HSE06 run on LaTiO (P4/nmm) finished: isotropic aggregate VS = 3.146 km/s, Debye temperature ΘD from the average sound velocity = 398.0 K
HSE06 run on HfZrO4 (Pmn21), +3% uniaxial strain along [100] finished: theoretical bandgap = 4.97 eV
HSE06 run on MgZnSi2SbP3 (P1) finished: atomic volume = 21.9 Å³/atom
HSE06 run on In3GaP2As2 (Amm2), +2.25% shear strain between [100] and [010] (remark: doubtful: the differences between the cells may be largely numerical noise or rounding; without LO-TO splitting) finished: highest-frequency Γ mode without LO–TO splitting = 332 cm⁻¹